According to HSE06 on r2SCAN geometries, the metal with the most spin at an O vacancy (charge +1) in melt-quenched amorphous InGaZnO4 (quench rate 270 K/ps) (remark: not checked against measurements; a learned potential made the glass; this method's Ga and In couplings were 30 to 70% too small in two measured radicals; the isotropic part lacks core polarization; such forms are almost never the stable ones; some sites may ionize in a larger cell; some sites aren't minima in HSE06; some sites ionize in HSE06) has an isotropic ⁶⁹Ga hyperfine coupling (mean over 12 sites where that is Ga) of 1591 MHz, an isotropic ⁶⁹Ga hyperfine coupling (lowest of 12 sites where that is Ga) of 872 MHz, an isotropic ⁶⁹Ga hyperfine coupling (highest of 12 sites where that is Ga) of 3028 MHz and a scatter (1σ) of the isotropic ⁶⁹Ga hyperfine coupling (over 12 sites where that is Ga) of 643 MHz. At the LAK on r2SCAN geometries level, a Ga atom (neighbours O at 1.86, 1.88 and 1.89 Å; nearest metal Ga at 2.92 Å; 1.85 Å from the defect) with the most spin in its sphere at an O vacancy (charge +1; the missing O was bonded to 3 Ga; nearest metals Ga at 1.8 Å, Ga at 1.8 Å, Ga at 1.9 Å, Ga at 3.4 Å and Ga at 3.5 Å) in Ga2O3 in the amorphous phase (remark: not checked against measurements; a learned potential made the glass; the isotropic part lacks core polarization; this form is never the stable one in HSE06) shows an isotropic hyperfine parameter for ⁶⁹Ga of 2598 MHz, a principal hyperfine parameter Aii(⁶⁹Ga), smallest by absolute value of 2519 MHz, an intermediate-magnitude principal component of the gallium-69 hyperfine interaction of 2519 MHz and a principal ⁶⁹Ga hyperfine coupling constant of largest magnitude of 2756 MHz. At the r2SCAN meta-GGA level, a Ga atom (neighbours O at 1.80, 1.82, 1.88 and 1.89 Å; nearest metal Ga at 2.98 Å; 4.26 Å from the defect) at an O vacancy (charge +1; the missing O was bonded to 3 Ga; nearest metals Ga at 1.6 Å, Ga at 1.9 Å, Ga at 2.2 Å, Zn at 3.4 Å and Ga at 3.5 Å) in a-GaZnO (Ga:Zn = 2:1) (remark: not checked against measurements; a learned potential made the glass; this method's Ga and In couplings were 30 to 70% too small in two measured radicals; the isotropic part lacks core polarization; this form is never the stable one in HSE06) shows an isotropic hyperfine parameter for ⁶⁹Ga of 22.1 MHz, a principal hyperfine parameter Aii(⁶⁹Ga), smallest by absolute value of 20.2 MHz, an intermediate-magnitude principal component of the gallium-69 hyperfine interaction of 20.7 MHz and a principal ⁶⁹Ga hyperfine coupling constant of largest magnitude of 25.3 MHz. At the HSE06 on r2SCAN geometries level, a Ga atom (neighbours O at 1.80, 1.83, 1.88 and 1.89 Å; nearest metal Ga at 3.07 Å; 4.41 Å from the defect) at an O vacancy holding one H (charge 0; as H on metal; the missing O was bonded to 3 Ga; nearest metals Ga at 1.6 Å, Ga at 1.7 Å, Ga at 1.9 Å, Zn at 3.2 Å and Ga at 3.3 Å) in a-GaZnO (Ga:Zn = 5:1) (remark: not checked against measurements; a learned potential made the glass; this method's Ga and In couplings were 30 to 70% too small in two measured radicals; the isotropic part lacks core polarization; this form is never the stable one in HSE06) shows an isotropic hyperfine parameter for ⁶⁹Ga of 185 MHz, a principal hyperfine parameter Aii(⁶⁹Ga), smallest by absolute value of 177 MHz, an intermediate-magnitude principal component of the gallium-69 hyperfine interaction of 177 MHz and a principal ⁶⁹Ga hyperfine coupling constant of largest magnitude of 201 MHz. According to HSE06 on r2SCAN geometries, a Ga atom (neighbours O at 1.86, 1.88 and 1.94 Å; nearest metal Zn at 2.77 Å; 3.88 Å from the defect) with the most spin in its sphere at an O vacancy holding one H (charge 0; as H on metal; the missing O was bonded to 1 Ga and 3 Zn; nearest metals Zn at 2.0 Å, Zn at 2.0 Å, Ga at 2.0 Å, Zn at 2.1 Å and Zn at 3.6 Å) in a-GaZnO (Ga:Zn = 1:1) (remark: not checked against measurements; a learned potential made the glass; this method's Ga and In couplings were 30 to 70% too small in two measured radicals; the isotropic part lacks core polarization; this form is never the stable one in HSE06) has an isotropic hyperfine parameter for ⁶⁹Ga of 2020 MHz, a principal hyperfine parameter Aii(⁶⁹Ga), smallest by absolute value of 1953 MHz, an intermediate-magnitude principal component of the gallium-69 hyperfine interaction of 1958 MHz and a principal ⁶⁹Ga hyperfine coupling constant of largest magnitude of 2150 MHz. According to LAK on r2SCAN geometries, a Ga atom (neighbours O at 1.83, 1.87, 1.87 and 1.88 Å; nearest metal Ga at 3.01 Å; 4.72 Å from the defect) at an O vacancy (charge +1; the missing O was bonded to 1 In and 2 Ga; nearest metals In at 2.0 Å, Ga at 2.0 Å, Ga at 3.1 Å, Ga at 3.1 Å and Ga at 3.5 Å) in a-InGaO (In:Ga = 1:5) (remark: not checked against measurements; a learned potential made the glass; the isotropic part lacks core polarization; this form is never the stable one in HSE06) has an isotropic hyperfine parameter for ⁶⁹Ga of 135 MHz, a principal hyperfine parameter Aii(⁶⁹Ga), smallest by absolute value of 130 MHz, an intermediate-magnitude principal component of the gallium-69 hyperfine interaction of 131 MHz and a principal ⁶⁹Ga hyperfine coupling constant of largest magnitude of 143 MHz.